{"formula": "C", "sg": "Fd-3m", "case": "substitutional arsenic dopant adjacent to a substitutional magnesium dopant, charge 0, spin 1/2, about C3v symmetry, nucleus: Mg with 9 C at 1.82 to 2.19 Å and 1 As at 2.19 Å, part of the defect, 2.19 Å from the atom with the most spin", "xc": "DD-PBE0 on HSE06 geometries", "remark": "the isotropic part lacks core polarization", "isotropic HFCC of magnesium-25 [MHz]": -36.8, "²⁵Mg axial hyperfine parameter b (A∥ = a + 2b) [MHz]": -0.11}
{"formula": "zircon-type HfSiO4", "case": "nitrogen replacing oxygen adjacent to phosphorus replacing silicon, charge +1, spin 1/2, about Cs symmetry, nucleus: Si with 4 O at 1.62 to 1.63 Å, 4.05 Å from the atom with the most spin", "xc": "r2SCAN on HSE06 geometries", "remark": "the isotropic part lacks core polarization", "isotropic hyperfine interaction with the ²⁹Si nucleus [MHz]": 1.27, "A_dip(²⁹Si) (A∥ = A_iso + 2A_dip) [MHz]": -0.18}
{"formula": "Si3N4 layer on the (001) surface of silicon", "case": "Si atom (bonded to 3 Si at 2.37 to 2.43 Å; 3.6 Å from the defect's centre; 9.3 Å into the Si from the other interface) at a Si vacancy (charge -2; 9.3 Å into the Si from the interface) in a stack", "xc": "PBEsol ΔSCF on HSE06 geometries", "remark": "atoms' shifts narrowly missed their lab check; one small model of the interface; the frozen core made Si's shifts 12% too large in test molecules", "Si 2p XPS shift, screening part (ref. average peak position inside defect-free silicon) [eV]": -0.21}
{"formula": "antipolar o-ZrO2 (Pbca) with uncompensated V_O on 3.12% of O sites", "case": "in-plane lattice fixed to that of the (111)-oriented polar phase under -2% biaxial strain, own lowest-energy orientation, Zr32O62 supercell", "xc": "r2SCAN+rVV10", "average volume per cation [Å^3]": 32.81, "average in-plane normal stress, (σ_1 + σ_2)/2, tension positive [GPa]": -7.4}
{"formula": "monoclinic ZrO2", "sg": "P21/c", "case": "Cd on Zr's site, net spin 0 μB at charge 0 and 1 μB at charge -1", "xc": "hybrid DFT (HSE06)", "remark": "one charge is never the lowest (negative U)", "E(0/-) - E_VBM [eV]": 1.72, "E_CBM - E(0/-) [eV]": 3.57}
{"formula": "α-Al2O3", "case": "indium replacing aluminum, spin magnetic moments of 1 and 0 μB in charge states +1 and 0, respectively", "xc": "DD-r2SCAN", "remark": "such values missed their lab check", "effective vibrational quantum ħΩ at charge +1 along the generalized coordinate Q between charge states +1 and 0 [meV]": 52, "lattice relaxation energy in charge state 0, starting from the relaxed structure of charge state +1 [eV]": 1.61, "Huang–Rhys factor S for relaxation in charge state 0 from the geometry of charge state +1": 24, "effective vibrational quantum ħΩ at charge 0 along the generalized coordinate Q between charge states +1 and 0 [meV]": 59, "luminescence band width at 0 K for capture of an electron by the defect with charge +1 [eV]": 0.79}
{"formula": "β-Ga2O3", "case": "cobalt replacing gallium, Ga site type: 6 × O at mean 2.00 Å, spin polarization 1 μB at q = +1 and 0 μB at q = 0", "xc": "DFT (r2SCAN)", "remark": "the spin is unsure; a lower electronic state was found; the host also self-traps holes; from an extrapolated curve; such barriers missed their lab check, and real ones can be far lower", "classical thermal barrier for hole capture from the 1D configuration-coordinate model, starting charge state 0 [eV]": 0.00}
{"formula": "Pt2Al3", "sg": "P-3m1", "case": "isolated 0.42 nm thick (01-12) slab, 6-layer slab at 300 K, current in the [2-1-10] direction", "xc": "RPBE on rescaled r2SCAN geometries", "remark": "not checked against measurements", "G_ball/W (ΔE_F = -0.2 eV) [G₀/nm]": 4.81, "G_ball/W (ΔE_F = -0.1 eV) [G₀/nm]": 4.86, "G_ball/W (ΔE_F = +0.1 eV) [G₀/nm]": 3.68, "G_ball/W (ΔE_F = +0.2 eV) [G₀/nm]": 3.19}
{"formula": "N monomer on Hf(0001)", "xc": "r2SCAN+rVV10", "remark": "not checked against measurements; the slab's magnetism may be an artefact", "adatom adsorption energy, E_ads = E(slab+atom) − E(slab) − E(atom) [eV]": -8.125}
{"formula": "reaction IrO(Cp)* → Ir(Cp)* + O* on Ir(100)", "xc": "harmonic transition-state theory on RPBE//rev-vdW-DF2", "log₁₀(k_−1/s⁻¹), reverse step, per site with θ = 1 for each reacting adsorbate, T = 300 °C": -1.7}
{"formula": "(0001) face of 4H-SiC fully covered with OH, one on each surface Si atom", "case": "ordered monolayer of the silanetriol C11H26O4Si (O-H* + R-Si(OH)3 → O-Si(OH)2R* + H2O, R = 11-hydroxyundecyl), packing density 4.88 molecules/nm², 2 per supercell", "xc": "BEEF-vdW on rev-vdW-DF2 geometries", "remark": "this kind of calculation missed its lab check; on the hexagonally stacked one of this polytype's two terraces; such changes were mostly too negative; the silanes aren't cross-linked; the uncoated slab has two close forms, which differ in work function", "vacuum level shift ΔE_vac on coating, excluding band bending [eV]": 1.68}
{"formula": "amorphous In-Ga-Zn oxide (In:Ga:Zn = 2:1:3)", "case": "In atom (bonded to 5 O at 2.08 to 2.19 Å), defect-free, quenched sample 5", "xc": "HSE06 on r2SCAN geometries", "remark": "such values missed their lab check, which had only other elements; a learned potential made the glass", "¹¹⁵In NMR quadrupolar coupling parameter C_Q [MHz]": 173}
{"formula": "MgO", "case": "zinc replacing magnesium, charge +1, spin 1/2, about D2h symmetry, nucleus: O with 1 Zn at 2.02 Å and 5 Mg at 2.13 to 2.23 Å, with the most spin, mean of 2 alike", "xc": "r2SCAN on HSE06 geometries", "remark": "in a test radical the isotropic part was over 25% off the all-electron value", "a_iso(¹⁷O) [MHz]": -34.6, "electron–nuclear dipolar coupling constant T for ¹⁷O (A∥ = A_iso + 2T) [MHz]": -32.4}
{"formula": "Ru", "sg": "P63/mmc", "case": "ordered alloy with Cu on 1 of 16 Ru sites, neutral Ru15Cu cell of symmetry P-6m2, in tension along [0001], other stresses relaxed", "xc": "RPBE", "remark": "not checked against measurements; earlier instabilities weren't tested; the pure host has one before its peak", "ideal tensile strength σ_ideal at the first Cauchy stress maximum [GPa]": 29.5, "engineering tensile strain at peak stress [%]": 12.5, "relative change in theoretical tensile strength σ_th vs. the pure host [%]": -25.9}
{"formula": "gallium zinc oxide (amorphous, 1 Ga per 2 Zn)", "case": "Ga atom (neighbours O at 1.82, 1.82 and 1.91 Å; H at 1.58 Å; nearest metal Zn at 2.59 Å; 1.58 Å from the defect) at an O vacancy holding one H (charge -1; as H on metal; the missing O was bonded to 1 Ga and 3 Zn; nearest metals Zn at 1.7 Å, Ga at 1.9 Å, Zn at 1.9 Å, Zn at 2.0 Å and Zn at 3.5 Å)", "xc": "DFT (r2SCAN)", "remark": "not checked against measurements; a learned potential made the glass; it may ionize in a larger cell; metals trap two of the electrons, and in HSE06 such forms are almost never as stable as charge +1; without the cell's charged background, about 0.2 eV higher per unit of positive charge; with the core hole its sign may differ", "initial-state contribution to the Ga 1s binding energy shift from the average over Ga atoms in the defect-free film [eV]": -0.33, "defect-induced initial-state shift in the Ga 1s binding energy of the same atom [eV]": -0.15}
{"formula": "bare Ge(100), with buckled dimers (p(2×2))", "case": "surface Ge atom (bonded to 2 Ge, and to C of the adsorbate; level with the adsorbate-free surface's top heavy atom) beside reacted CH2 (inserted into a surface Ge-Ge bond), coverage 0.78 per nm²", "xc": "r2SCAN on r2SCAN+rVV10 geometries", "remark": "other products may be lower", "ground-state Bader charge of Ge [e]": 0.35, "Q_Bader of Ge (final state, incl. core-hole charge) [e]": 0.17}
{"formula": "decomposition of SiCl4* to SiCl3* + Cl* over silicon-terminated tetragonal WSi2(112) with preadsorbed oxygen (2.4 atoms/nm²)", "case": "surface cell area 1.24 nm²", "xc": "harmonic transition-state theory on r2SCAN+rVV10//rev-vdW-DF2", "remark": "the same calculation in rev-vdW-DF2 missed its lab check on clean surfaces' barriers; the layer rearranges into a lower form than its reference; the layer has a lower arrangement that the search missed; counts from the reactant's rearranged layer; the top may be too high, as its layer is in a higher form than the reactant's", "base-10 logarithm of the forward reaction rate constant in s⁻¹ at 200 °C": 1.8, "base-10 logarithm of the forward reaction rate constant in s⁻¹ at 300 °C": 3.7, "base-10 logarithm of the forward reaction rate constant in s⁻¹ at 400 °C": 5.0}
{"formula": "wurtzite ZnO", "sg": "P63mc", "case": "Bi on Zn's site, charge +2, spin 1/2, about C3v symmetry, nucleus: Bi with 4 O at 2.10 to 2.11 Å, part of the defect, 2.1 Å from the atom with the most spin", "xc": "PBEsol on HSE06 geometries", "remark": "another electronic state than HSE06's; not a gapped ground state in this method", "site spin magnetisation (Voronoi-cell integration) [electrons]": 0.059}
{"formula": "AlAs:Ge (F-43m, [Ge] = 1.4×10²¹ cm⁻³, 6.25% of the As sublattice)", "case": "periodically repeated neutral dopants, lattice constants fixed at the undoped r2SCAN values", "xc": "DFT (r2SCAN)", "remark": "not checked against measurements", "average linear lattice expansion if the cell were free to relax [%]": 0.125, "ratio of linear lattice strain to dopant concentration, ε/N [Å^3]": 0.91, "calculated bandgap variation arising from impurity-induced lattice strain alone [eV]": 0.006}
{"formula": "amorphous SiO2 surface with an OH density of 4.1 nm⁻²", "case": "reaction O-H* + O-POCl2* → (O)2POCl* + HCl (later ligand exchange; following O-H* + POCl3 → O-POCl2* + HCl; the grafted P is bonded to one O of the surface), 1.45 nm² surface cell", "xc": "r2SCAN+rVV10", "remark": "this method missed its lab check on barriers; one patch of a glass that a learned potential made", "E_a [eV]": 1.92, "E_b,rev referenced to the adsorbed products [eV]": 1.88}
{"formula": "O_i near the interfaces of the ZrO2/SiO2/Si(001) stack", "case": "1.5 Å into the amorphous SiO2 from interface 3, the second interface of SiO2 with ZrO2, bonded to 1 O + 1 Si at charge 0, bonded to 2 Si at charge -2", "xc": "hybrid DFT (HSE06)", "remark": "one site in one model; shallow levels aren't counted", "stable charge state throughout the Si band gap [e]": -2}
{"formula": "bixbyite In2O3", "sg": "Ia-3", "case": "Ge on In's site next to Si on In's site, charge +2, C1 symmetry", "xc": "DFT (r2SCAN)", "mean Si–O distance (defect Si to 4 O neighbours) [Å]": 1.688, "total spin moment m_spin [μ_B]": 0}
{"formula": "Dy2O3", "sg": "Ia-3", "case": "sodium interstitial, at the chemical-potential limit giving the lowest formation energy, Δμ(Na) = 0 eV (elemental reference)", "xc": "r2SCAN with HSE06 band edges", "remark": "a lower state may be missing; the guest's 4f shell is frozen; not checked against measurements", "ΔH_f (E_F = E_VBM + E_g/2) [eV]": 0.36}
{"formula": "WC", "sg": "P-6m2", "case": "gallium diffusing by the vacancy mechanism, substitutional on the C site, paired with a C vacancy, chemical potentials limited by the elemental phases or spontaneous vacancy formation, competing compounds neglected", "xc": "DFT (r2SCAN)", "remark": "this method missed its lab check; diffusion in real samples may be far faster", "activation energy for diffusion including vacancy formation in the tungsten-rich limit [eV]": 5.28, "activation energy for diffusion including vacancy formation in the carbon-rich limit [eV]": 5.74}
{"formula": "antiparallel CaI2 bilayer undergoing an interlayer translation from the AbC AcB to the AbC BaC registry", "case": "stacking listed bottom to top, anions in uppercase", "xc": "rev-vdW-DF2", "remark": "the same calculation in r2SCAN+rVV10 missed its lab check; sensitive to the choice of valence shells", "domain wall (DW) width (shear type, Frenkel-Kontorova estimate) [nm]": 2.91}
{"formula": "amorphous In-Zn oxide (In:Zn = 5:1)", "case": "O atom (bonded to 3 In; 3.40 Å from the defect) at an O vacancy with one H 3.7 Å away (charge -1; as H on metal; the missing O was bonded to 3 In; the metals nearest to the vacant site are In at 1.9 Å, In at 2.0 Å, In at 2.4 Å, In at 2.7 Å and Zn at 4.0 Å)", "xc": "DFT (r2SCAN)", "remark": "such values missed their lab check; a learned potential made the glass; the structure isn't a minimum in HSE06; it may ionize in a larger cell; metals trap two of the electrons, and in HSE06 such forms are almost never as stable as charge +1", "oxygen-17 quadrupolar coupling C_Q [MHz]": 6.18, "quadrupolar asymmetry parameter η_Q": 0.70}
{"formula": "monoclinic HfO2", "sg": "P21/c", "case": "yttrium replacing hafnium adjacent to a copper interstitial, charge 0, atom: Y with 7 O at 2.17 to 2.33 Å, part of the defect", "xc": "r2SCAN ΔSCF", "remark": "such values missed their lab check, which had only other elements", "Y 3d core-level binding energy shift relative to substitutional Y on the Hf site in charge state -1 [eV]": 0.36, "initial-state component of the Y 3d XPS chemical shift, referenced to yttrium substituting for hafnium in the -1 charge state [eV]": 0.38, "final-state contribution to the Y 3d core-level shift relative to Y on the Hf site in charge state -1 [eV]": -0.02}
{"formula": "NiAl", "sg": "Pm-3m", "case": "atomic O adsorbate on the (110)-oriented surface, unreconstructed, with the step along [1-11], on the vicinal (5 4 -1) surface with terraces 10.5 Å wide, one O per 9.9 Å of step, with O at the step, bonded to 1 Al of the terrace, 1 Al of the step's foot and 1 Ni of the terrace", "xc": "DFT (PBEsol)", "remark": "not checked against measurements; on a coarse k-mesh; may be a saddle", "relative energy ΔE with respect to the preferred site at the step [eV]": 0.52}
{"formula": "BeSe", "sg": "F-43m", "case": "in tension along [100], other stresses relaxed", "xc": "DFT (r2SCAN)", "stored elastic energy at 15% elongation [meV/atom]": 128.5, "stored elastic energy at 17.5% elongation [meV/atom]": 173.9, "stored elastic energy at 20% elongation [meV/atom]": 225.6, "stored elastic energy at 22.5% elongation [meV/atom]": 283.1, "stored elastic energy at 25% elongation [meV/atom]": 346.0, "stored elastic energy at 27.5% elongation [meV/atom]": 414.0}
{"formula": "the reaction MoO2Br2* → MoOBr2* + O* on Si-terminated tetragonal MoSi2(112) precovered with 16.9 Si per nm²", "case": "1.24 nm² cell", "xc": "optB88-vdW//rev-vdW-DF2", "remark": "the same calculation in rev-vdW-DF2 missed its lab check on clean surfaces' barriers; the surface itself rearranges; the layer rearranges into a lower form than its reference; the layer has a lower arrangement that the search missed; the barrier may be too high, as the path starts above the reactants' lowest state; counts from the reactant's rearranged layer; the top may be too high, as its layer is in a higher form than the reactant's", "energy barrier for the surface reaction from the adsorbed initial state [eV]": 0.54}
{"formula": "γ-InSe (R3m) with Cd on 3.12% of the In sites (5.3×10²⁰ cm⁻³)", "case": "bulk layered crystal, periodic array of neutral dopants, site beside 3 Se and 1 In (in its layer's lower half, along z), at the undoped r2SCAN+rVV10 lattice, site symmetry 3m, no spin-orbit coupling", "xc": "r2SCAN on r2SCAN+rVV10 geometries", "remark": "not checked against measurements; another form is close in energy, and other methods may prefer it", "doping-induced valence band edge shift (aligned at the host cores) [eV]": 0.072, "fraction of spectral weight preserved at the valence band edge [%]": 96, "cadmium character of the valence band edge [%]": 2.0, "E_C(doped) − E_C(undoped) with the host cores aligned [eV]": 0.054, "spectral weight retained by the conduction band edge [%]": 99, "CBM weight on Cd [%]": 0.7}
{"formula": "otherwise H-covered Al0.5Ga0.5N(0001) surface", "case": "reaction CH3* + H* → CH4(g) (recombinative desorption) at two neighbouring top atoms (Ga-CH3 and Ga-H), three in four outer atoms covered by H, A = 1.02 nm²", "xc": "HSE06-D3(BJ)//r2SCAN+rVV10", "remark": "its k-points omit Γ, so the gap may be too wide; one random arrangement of the alloy", "calculated thin-slab band gap including surface states before the reaction [eV]": 4.48, "highest occupied level of the slab relative to the vacuum level before the reaction [eV]": -8.05, "pre-reaction slab LUMO (vs. vacuum) [eV]": -3.57, "calculated thin-slab E_g at the TS including surface states [eV]": 2.15, "calculated gap between the highest occupied and lowest unoccupied levels of the reacted thin slab (surface states included, any gaseous product removed) [eV]": 1.98, "ε_HOMO of the product slab relative to the vacuum level after removal of any volatile product [eV]": -5.88}